Relaxed structures from a DFT study of the etch step F2(g) → F (on 1 O) + F (on 1 W) (F2 breaking its F-F bond) on bare monoclinic WO3(001)

They can include metastable forms and reference structures, such as a clean host or a free molecule. Learned potentials proposed many of the starting structures, and made any amorphous part.

A slab (F2O96W32), relaxed in r2SCAN+rVV10 with the first 64 atoms held:
130
Lattice="10.4162 0 0 -0.0416 10.4161 0 0 0 30" pbc="T T F"
O 4.424 1.112 6
O 9.318 1.441 6.007
O 9.612 6.32 6
O 4.089 6.649 6.007
W 4.149 1.048 7.661
W 9.277 1.123 7.662
O 8.126 4.812 7.746
O 2.88 4.854 7.699
W 4.048 6.331 7.662
W 9.336 6.256 7.661
O 2.897 10.02 7.746
O 8.067 10.062 7.699
O 2.665 2.281 7.782
O 5.561 5.127 7.781
O 7.852 7.489 7.782
O 0.332 10.335 7.781
O 7.856 2.3 8.171
O 0.109 2.528 8.24
O 5.28 2.561 8.194
O 0.368 5.108 8.168
O 2.628 7.508 8.171
O 5.297 7.737 8.24
O 0.051 7.769 8.194
O 5.555 10.316 8.168
W 1.564 3.659 8.407
W 6.673 3.763 8.408
W 6.751 8.867 8.407
W 1.444 8.971 8.408
O 9.296 0.739 9.964
O 3.805 1.02 9.976
O 4.067 5.947 9.964
O 8.992 6.228 9.976
O 1.916 3.687 10.095
O 6.723 4.072 10.104
O 7.103 8.895 10.095
O 1.494 9.28 10.104
W 4.215 0.994 11.665
W 9.344 1.102 11.664
O 0.459 2.131 11.727
O 5.624 2.179 11.666
O 8.207 2.538 11.728
O 0.05 4.708 11.725
W 9.402 6.202 11.665
W 4.115 6.31 11.664
O 5.646 7.339 11.727
O 0.395 7.387 11.666
O 2.979 7.746 11.728
O 5.237 9.916 11.725
O 3.039 2.491 12.233
O 5.211 4.751 12.222
O 2.626 5.152 12.223
O 8.226 7.699 12.233
O -0.018 9.959 12.222
O 7.813 10.36 12.223
W 1.601 3.622 12.293
W 6.707 3.693 12.293
O 7.883 5.107 12.284
W 6.788 8.83 12.293
W 1.478 8.902 12.293
O 2.654 10.315 12.284
O 4.554 1.029 13.857
O 9.432 1.367 13.868
O 9.741 6.237 13.857
O 4.203 6.575 13.868
O 6.74 3.256 13.977
O 1.203 3.591 13.988
O 1.511 8.464 13.977
O 6.39 8.798 13.987
W 9.464 0.922 15.551
W 4.153 0.993 15.55
O 2.722 2.133 15.61
O 3.065 4.721 15.556
O 8.322 4.677 15.623
O 5.742 5.087 15.627
W 4.235 6.131 15.551
W 9.341 6.201 15.552
O 7.912 7.344 15.616
O 3.093 9.884 15.621
O 8.251 9.929 15.556
O 0.513 10.294 15.628
O 7.969 2.087 16.113
O 5.295 2.494 16.119
O 0.488 5.128 16.118
O 2.741 7.295 16.114
O 0.07 7.703 16.12
O 5.673 10.338 16.113
O 0.131 2.445 16.181
W 6.822 3.515 16.182
W 1.538 3.623 16.178
O 5.319 7.653 16.18
W 1.595 8.724 16.184
W 6.724 8.833 16.179
O 9.445 0.545 17.737
O 4.222 5.756 17.738
O 3.844 0.936 17.751
O 9.039 6.151 17.752
O 1.959 3.596 17.865
O 6.873 3.873 17.883
O 7.13 8.821 17.87
O 1.652 9.085 17.885
W 9.505 0.847 19.435
W 4.187 0.966 19.441
W 4.278 6.058 19.436
W 9.381 6.171 19.443
O 0.479 2.048 19.649
O 5.647 2.087 19.626
O 0.152 4.7 19.632
O 0.428 7.292 19.614
O 8.322 2.323 19.685
O 5.661 7.266 19.651
O 3.094 7.532 19.691
O 5.334 9.927 19.689
O 8.274 7.562 20.035
O 3.09 2.345 20.065
O 5.374 4.694 20.064
O 2.807 5.025 20.094
O 8.049 4.982 20.125
O 0.145 9.896 20.058
O 7.996 10.237 20.105
W 6.906 3.491 20.182
W 1.599 3.579 20.168
W 1.678 8.7 20.185
W 6.793 8.785 20.18
O 2.825 10.192 20.154
O 6.875 3.2 21.844
O 1.308 3.529 21.829
O 1.621 8.39 21.842
O 6.53 8.706 21.844
F 9.988 6.24 22.017
F 9.26 5.288 22.75

A slab (F2O96W32), relaxed in r2SCAN+rVV10 with the first 64 atoms held:
130
Lattice="10.4162 0 0 -0.0416 10.4161 0 0 0 30" pbc="T T F"
O 4.424 1.112 6
O 9.318 1.441 6.007
O 9.612 6.32 6
O 4.089 6.649 6.007
W 4.149 1.048 7.661
W 9.277 1.123 7.662
O 8.126 4.812 7.746
O 2.88 4.854 7.699
W 4.048 6.331 7.662
W 9.336 6.256 7.661
O 2.897 10.02 7.746
O 8.067 10.062 7.699
O 2.665 2.281 7.782
O 5.561 5.127 7.781
O 7.852 7.489 7.782
O 0.332 10.335 7.781
O 7.856 2.3 8.171
O 0.109 2.528 8.24
O 5.28 2.561 8.194
O 0.368 5.108 8.168
O 2.628 7.508 8.171
O 5.297 7.737 8.24
O 0.051 7.769 8.194
O 5.555 10.316 8.168
W 1.564 3.659 8.407
W 6.673 3.763 8.408
W 6.751 8.867 8.407
W 1.444 8.971 8.408
O 9.296 0.739 9.964
O 3.805 1.02 9.976
O 4.067 5.947 9.964
O 8.992 6.228 9.976
O 1.916 3.687 10.095
O 6.723 4.072 10.104
O 7.103 8.895 10.095
O 1.494 9.28 10.104
W 4.215 0.994 11.665
W 9.344 1.102 11.664
O 0.459 2.131 11.727
O 5.624 2.179 11.666
O 8.207 2.538 11.728
O 0.05 4.708 11.725
W 9.402 6.202 11.665
W 4.115 6.31 11.664
O 5.646 7.339 11.727
O 0.395 7.387 11.666
O 2.979 7.746 11.728
O 5.237 9.916 11.725
O 3.039 2.491 12.233
O 5.211 4.751 12.222
O 2.626 5.152 12.223
O 8.226 7.699 12.233
O -0.018 9.959 12.222
O 7.813 10.36 12.223
W 1.601 3.622 12.293
W 6.707 3.693 12.293
O 7.883 5.107 12.284
W 6.788 8.83 12.293
W 1.478 8.902 12.293
O 2.654 10.315 12.284
O 4.554 1.029 13.857
O 9.432 1.367 13.868
O 9.741 6.237 13.857
O 4.203 6.575 13.868
O 6.74 3.253 13.976
O 1.206 3.588 13.988
O 1.509 8.461 13.977
O 6.394 8.796 13.989
W 9.465 0.922 15.55
W 4.155 0.987 15.55
O 2.724 2.131 15.621
O 3.068 4.718 15.56
O 8.324 4.673 15.617
O 5.743 5.086 15.622
W 4.236 6.13 15.55
W 9.345 6.195 15.553
O 7.915 7.34 15.626
O 3.095 9.879 15.607
O 8.254 9.928 15.56
O 0.514 10.294 15.622
O 7.97 2.086 16.113
O 5.296 2.491 16.119
O 0.493 5.128 16.108
O 2.742 7.294 16.115
O 0.071 7.7 16.129
O 5.676 10.334 16.112
O 0.133 2.445 16.18
W 6.821 3.513 16.178
W 1.542 3.62 16.182
O 5.321 7.651 16.181
W 1.595 8.723 16.178
W 6.729 8.829 16.181
O 9.456 0.55 17.737
O 3.847 0.918 17.743
O 4.226 5.753 17.737
O 9.053 6.116 17.756
O 1.942 3.607 17.875
O 6.871 3.875 17.878
O 7.133 8.814 17.873
O 1.664 9.104 17.875
W 9.504 0.854 19.435
W 4.193 0.959 19.433
W 4.278 6.059 19.434
W 9.396 6.173 19.447
O 0.438 7.308 19.544
O 5.652 2.075 19.608
O 0.478 2.06 19.666
O 8.321 2.321 19.672
O 0.158 4.718 19.721
O 5.674 7.255 19.66
O 3.103 7.535 19.669
O 5.338 9.916 19.686
O 3.101 2.345 20.046
O 8.289 7.564 20.045
O 5.369 4.685 20.06
O 2.812 5.026 20.102
O 8.044 4.979 20.114
O 0.152 9.904 20.056
O 8.001 10.233 20.101
W 6.903 3.496 20.174
W 1.616 3.57 20.191
W 1.676 8.701 20.163
W 6.793 8.785 20.18
O 2.833 10.19 20.156
O 6.867 3.19 21.832
O 1.61 8.361 21.814
O 6.535 8.71 21.845
O 1.378 3.483 21.859
F 9.532 6.557 21.963
F 0.004 5.676 22.628
